First-principles data

* ordered Hf0.5Zr0.5O2 (Pc), Sr_Hf-Sr_Hf, polar orthorhombic phase, Hf and Zr in alternate (001) planes, charge -1, spin 1/2, about C1 symmetry, nucleus: O with 1 O at 2.06 Å, 1 Hf at 2.11 Å, 1 Zr at 2.11 Å and 1 Sr at 2.28 Å, with the most spin: r²SCAN on HSE06 geometries (remark: this charge is never the stable one; in a test radical the isotropic part was over 25% off the all-electron value) ¹⁷O Fermi contact term -91.2 MHz, ¹⁷O dipolar hyperfine coupling T (A∥ = a_iso + 2T) -89.8 MHz
* rock-salt ZrN (Fm-3m), Rh_Zr: DFT-r2SCAN (remark: not checked against measurements) lowest principal elastic dipole moment (positive sign: defect expands the lattice) 2.3 eV, intermediate eigenvalue of the elastic dipole tensor (positive for lattice expansion) 2.3 eV, largest principal value of the elastic dipole tensor (positive for lattice expansion) 8.0 eV
* AlN, Fe_Al, net spin 5 μB at charge 0 and 4 μB at charge -1: HISS (remark: such values missed their lab check) vertical PL energy, conduction band electron captured by the defect at q = 0 2.35 eV, vertical optical ionization energy, electron to the conduction band, initial charge state -1 3.88 eV, classical (Franck-Condon) emission energy for radiative hole capture at charge -1 2.74 eV, vertical excitation energy from the VBM to the defect level, initial charge state 0 4.27 eV
* the reaction MoH2(EtCp)2* → MoH(EtCp)2* + H* on Mo(110) precovered with 9.1 H per nm², 1.75 nm² cell: harmonic transition-state theory on RPBE//rev-vdW-DF2 (remark: an adsorbate's ring lies on the surface, and has nearly left its metal; may be too fast, as any rise to the separated fragments isn't counted) decadic logarithm of the forward rate coefficient in s⁻¹ at 200 °C 10.2, decadic logarithm of the forward rate coefficient in s⁻¹ at 300 °C 10.7, decadic logarithm of the forward rate coefficient in s⁻¹ at 400 °C 11.0
* Si-N bond scission by aqueous HCl in Si(NH2)2F-NHSiH3 (a model cluster for Si3N4), 3 further explicit waters, etchant at 1 mol/L, its parts already together, an alternative to the lowest path found, associative path: ωB97M-V/C-PCM//B3LYP-D4 (remark: this method missed its lab check; ωB97M-V's Si-N barriers are far below those from measured etch rates) maximum Gibbs energy rise from the reactants or any minimum to a later transition state at 25 °C 74.5 kJ mol⁻¹
* m-ZrO2, Ge_Zr-Si_Zr, charge -2, atom: O with 1 Si at 1.62 Å and 1 Zr at 2.23 Å, 1.6 Å from the defect: HSE06 ΔSCF on r²SCAN geometries (remark: such values missed their lab check) ΔEB(O 1s) relative to the same site in the perfect lattice -0.06 eV, O 1s core-level binding energy shift relative to the average over O sites in the perfect crystal -0.31 eV
* aqueous cleavage of the Zn-O bond of Zn(OH)(H2O)2-OZn(OH)(H2O)2 (a cluster model of an oxide of In, Ga, Zn or Sn, such as IGZO or ITO) by H2O2 (keeping its O-O bond), 3 further explicit waters, etchant at 1 mol/L, a path on which the metal first binds the new group: ωB97M-V/C-PCM//B3LYP-D4 (remark: this method missed its lab check; includes the metal's uptake of water; the metal may hold too few waters; forms with a further bridge, which can be much lower, were left out) Gibbs free energy of the intermediate (bond intact, new non-water ligand on the metal) relative to the separated reactants at 25 °C -20.3 kJ mol⁻¹, ΔG of the product complex vs. separated reactants (25 °C) 0.3 kJ mol⁻¹
* hydroxylated (111) surface of bixbyite-type In2O3 with a bridging OH coverage of 3.4 nm⁻², surface In atom (bonded to 5 O; 1.5 Å below the adsorbate-free surface's top heavy atom) beside the adsorbed product of the step O-InMe2* + H2O2 → O-InMe(OMe)* + H2O (earlier: InMe3 binds at O-H and loses Me as CH4), coverage 0.56 per nm²: HSE06 ΔSCF on r²SCAN+rVV10 geometries (remark: its lab check passed, but had no case like this; the product may have lower forms) In 3d5/2 chemical shift referenced to the substrate's own In 3d5/2 line 0.55 eV
* subsurface interstitial F under the Ru/Si-terminated CsCl-type RuSi(110) surface, 1.4 F atoms/nm², most stable site up to 2.15 Å deep: rev-vdW-DF2 (remark: this method missed its lab check on pure metals; a host atom moved far off its site; metastable, as a structure with a displaced host atom lies lower) ΔE_abs = E(host + F) + ½ E(H2, gas) − E(host) − E(HF, gas) 4.19 eV, energy relative to the adsorbed state F* 5.09 eV
* the aqueous cleavage of the Si-O bond of Si(OH)2F-OSiH3 (a cluster model of SiO2) by HF, 4 further explicit waters, etchant at 1 mol/L, associative path: B3LYP-D4/C-PCM (remark: this method missed its lab check) G(top) − G(bottom) at 25 °C for the two points that set the ωB97M-V barrier 48.4 kJ mol⁻¹
* HI(ads) → H(ads) + I(ads) over Rh(111) at 3.0 nm⁻² PF3 precoverage, 1.01 nm² cell: RPBE//rev-vdW-DF2 (remark: any barrier to entering the layer is left out; the saddle is mainly another motion than the bond's breaking; the top lies below the separated reactants or products) apparent activation energy relative to the gas-phase reactant -0.09 eV
* α-Bi2Se3, N_i: DFT-HSE06 (remark: a lower state may be missing; spin-orbit coupling matters here, and is left out; this method missed its lab check) (+2/−1) defect level above the top of the valence band 0.36 eV, (+2/−1) defect level below the bottom of the conduction band 0.48 eV
* TiAl (P4/mmm), L10 structure, in tension along [100], other stresses relaxed: DFT-r2SCAN (remark: not checked against measurements; run without spin, though a magnetic state lies lower at the highest stress; in r2SCAN an instability sets in before the peak; the crystal gives way abruptly) nominal tensile strain at the stress maximum 17.5 %
* second transition state in the aqueous cleavage of the Si-O bond of Si(CH2Cl)(CH3)2-OSiH3 (a cluster model of a silylated oxide or low-k film) by OH⁻, 3 further explicit waters, etchant at 1 mol/L, associative path; at this point: Si-O breaks: ωB97M-V/SMD//B3LYP-D4 WBI of the Si–O bond to the leaving group 0.14, central Si atomic charge (IAO) 1.53 e, leaving O atom charge (IAO) -1.07 e
* amorphous 1:3:2 indium-gallium-zinc oxide, O atom (bonded to 1 In, 1 Ga and 1 Zn; to 1 In, 2 Ga and 1 Zn without the defect; 2.73 Å from the defect) at an O vacancy with one H 2.6 Å away (charge -1; as H on metal; the missing O was bonded to 1 Ga and 3 Zn; the metals nearest to the vacant site are Ga at 1.5 Å, Zn at 1.7 Å, Zn at 1.8 Å, Zn at 3.0 Å and Ga at 3.3 Å): LAK on r²SCAN geometries (remark: such values missed their lab check; a learned potential made the glass; metals trap two of the electrons, and in HSE06 such forms are almost never as stable as charge +1; the sign means little, as η is near 1) ¹⁷O quadrupole coupling constant (C_Q) 1.31 MHz
* TaN (P-62m), interstitial B (B_i) diffusion, at rest B takes a site of N and pushes that atom out, in the fastest direction, along [001]: PBEsol + harmonic transition-state theory on rescaled r²SCAN geometries and vibrations (remark: not checked against measurements; one saddle of the network is mostly a move of host atoms, with an assumed prefactor; most of the impurity would be trapped at vacancies, so a measured diffusivity would be lower) common logarithm of the diffusion constant in m² s⁻¹ at 100 °C -46.7, common logarithm of the diffusion constant in m² s⁻¹ at 400 °C -28.8, common logarithm of the diffusion constant in m² s⁻¹ at 800 °C -20.5, diffusion activation energy Q (from the slope of the Arrhenius plot at 400 °C) 2.98 eV, base-10 logarithm of the Arrhenius prefactor for diffusion in m²/s at 400 °C -6.5
* MoSi2 (I4/mmm), Co on Si's site, rich limits set by the pure elements or spontaneous vacancies, ignoring other compounds: PBEsol on r²SCAN geometries (remark: not checked against measurements; may not be converged with the cell's size) solution energy of Co under Mo-rich conditions, relative to bulk Co 1.45 eV, solution energy of Co under Si-rich conditions, relative to bulk Co 2.35 eV
* bare α-Al2O3 (0001) substrate, Al atom (bonded to 3 N, and to 3 O of the surface) of intact adsorbed Al(NMe2)3, coverage 0.73 per nm²: r²SCAN+rVV10 (remark: partly dissociated, with a bond stretched by over 18%) bond length d(Al-N) 2.13 Å, adsorbate–surface Al–O bond length 1.97 Å, perpendicular height above the outermost heavy atom of the adsorbate-free substrate 1.2 Å
* amorphous 1:3:6 indium-gallium-zinc oxide, O atom (bonded to 1 Ga and 2 Zn; 3.72 Å from the defect) at interstitial H (charge -1; as H on metal; nearest metals Ga at 1.6 Å, Ga at 2.0 Å, Ga at 2.9 Å, In at 3.0 Å and Zn at 3.3 Å): DFT-r2SCAN (remark: such values missed their lab check; a learned potential made the glass; usually not the lowest form at this charge) ¹⁷O quadrupole coupling constant (C_Q) 5.46 MHz, η (EFG) 0.65
* amorphous In-Zn-O with In:Zn = 1:3, In atom (bonded to 4 O and 1 H; to 5 O without the defect; 2.02 Å from the defect) at an O vacancy holding one H (charge +1; as H on metal; the missing O was bonded to 1 In and 3 Zn; nearest metals Zn at 1.8 Å, In at 2.1 Å, Zn at 2.5 Å, Zn at 2.6 Å and Zn at 2.9 Å): LAK on r²SCAN geometries (remark: such values missed their lab check, which had only other elements; a learned potential made the glass; the sign means little, as η is near 1) C_Q(¹¹⁵In) -176 MHz
* gaseous ZrF4, name: zirconium tetrafluoride: binary-encounter-Bethe (BEB) theory on G0W0 levels//ωB97X-D3(BJ) (remark: not checked against measurements) total electron-impact ionization cross section at 20 eV 1.24 Å², total electron-impact ionization cross section at 30 eV 3.71 Å², total electron-impact ionization cross section at 50 eV 6.41 Å², total electron-impact ionization cross section at 70 eV 7.67 Å², total electron-impact ionization cross section at 100 eV 8.30 Å², total electron-impact ionization cross section at 200 eV 7.69 Å²
* AlCl3* → AlCl2* + Cl* on Al/Rh-terminated RhAl(110) with 5.9 Cl per nm² already adsorbed, 1.01 nm² cell: rev-vdW-DF2 (remark: this method missed its lab check on clean surfaces' barriers; an adsorbed state may be short-lived; the saddle has no imaginary mode on a rigid slab; the layer rearranges into a higher form than its reference, and a lower one may exist) barrier height from the adsorbed reactant to the transition state 0.48 eV
* OH/H-terminated Ge(100)-(2×1) (one of each per dimer, all OH on the same side of the dimer row), surface O atom (bonded to H, and to Si of the adsorbate; accepting an H bond from O; 0.4 Å above the adsorbate-free surface's top heavy atom) beside reacted Si2H6 (split into H3OSi (with OH from the slab, on Ge) and H4Si (with no bond to the surface)), coverage 0.78 per nm²: PBEsol ΔSCF on r²SCAN+rVV10 geometries (remark: its lab check passed, but had no case like this; other products may be lower) BE(O 1s) relative to E_vac of the surface prior to adsorption (single-line experimental calibration) 537.28 eV
* ZnO, Si_Zn-V_Zn, charge 0, C1 symmetry, local vibrational mode: the 2nd highest of 5 found about its light atoms, mainly a stretch of O-Si: DFT-r2SCAN (remark: further local modes may be missing) mode kinetic energy fraction on the defect Si 0.44, KE(O)/KE(mode) for O at 1.67 Å from defect Si (maximum over 3 such atoms) 0.38, KE(O)/KE(mode) for O at 1.67 Å from defect Si (2nd highest ratio of 3 such atoms) 0.11, fractional contribution to the mode's kinetic energy from the 3rd largest contributor of 3 oxygen atoms 1.67 Å from the defect's silicon 0.03, angle between the c axis and the displacement of the defect Si atom 52 °